First-principles data

At the DFT-LDA level, a sheet of CoCl2 shows a work function Φ of 6.15 eV.

At the DFT (PBE) level, a sheet of HfSTe (-0.5% biaxial strain in its plane) shows a work function Φ of 4.68 eV.

At the DFT (PBE) level, a sheet of VCrCl6 (+1.5% biaxial strain in its plane) shows a work function Φ of 5.86 eV.

According to DFT (PBE), a sheet of TaS2 (+3.2% biaxial strain in its plane) has a work function Φ of 5.10 eV.